Calculated properties

Within r²SCAN+U, the copper vanadium oxide Cu4VO4 [No. 2] is found to have a ρ_calc of 6.28 g/cc and an energy relative to competing phases of 65 meV/atom.

CuCdAlS3 [Cm] was studied in HSE06 hybrid DFT, where its theoretical direct gap E_g^dir equals 1.93 eV and its theoretical SOC-corrected band gap equals 1.93 eV.

Ta2NiO4Se2 [No. 38] was studied in r²SCAN+rVV10, where its maximum local magnetic moment equals 1.24 μ_B, its magnetisation μ_0M equals 0.00 T and its ferromagnetic stabilization energy relative to the lowest competing magnetic order equals -88.8 meV per magnetic atom.

Within r2SCAN meta-GGA, the strontium calcium oxide SrCaO2 [No. 227] is found to have a ρ_calc of 4.29 g/cc and a cohesive energy of the solid of 5.46 eV atom⁻¹.